DFT results

* reaction Ru(CH2CHCHCH2)(PhEt)* → Ru(CH2CHCHCH)(PhEt)* + H* on Ru(0001) precovered with 0.6 PhEt per nm², 1.59 nm² cell, PhEt: ethylbenzene: optB88-vdW//rev-vdW-DF2 (remark: the same calculation in rev-vdW-DF2 missed its lab check on clean surfaces' barriers; a bond is so stretched that an adsorbate may be little more than its pieces) E_TS − E_IS, with the adsorbed reactant as initial state 0.39 eV
* fragmentation of surface-bound Rh(CH2CHCH2)3 into surface-bound Rh(CH2CHCH2)2 and CH2CHCH2 on the (111) face of rhodium initially covered by 1.9 CH2CHCH2/nm², 1.57 nm² cell: RPBE//rev-vdW-DF2 (remark: the barrier may be far too high, as the path may not begin at the reactant's lowest pose; DFT didn't follow the whole path; the reactant is unbound in this method, so this means little) E_TS − E_IS, with the adsorbed reactant as initial state 0.17 eV
* (C2H5)C5H5(a) → (C2H5)C5H4(a) + H(a) on iridium (100), EtCpH: 1-ethylcyclopentadiene: rev-vdW-DF2 (remark: this method missed its lab check) E_TS − E_IS, with the adsorbed reactant as initial state 0.33 eV, apparent activation energy relative to the gas-phase reactant -2.81 eV
* CH4* → CH3* + H* on Mo(321) precovered with 7.2 × 10¹⁴ CH3 cm⁻², 1.11 nm² cell: RPBE//rev-vdW-DF2 (remark: the search may have missed a lower arrangement of the layer) E_TS − E_IS, with the adsorbed reactant as initial state 1.57 eV, activation barrier for the back reaction starting from separately adsorbed products 1.35 eV, apparent activation energy relative to the gas-phase reactant 1.67 eV, ΔE_a,app (covered − clean), with gas-phase reference states 0.88 eV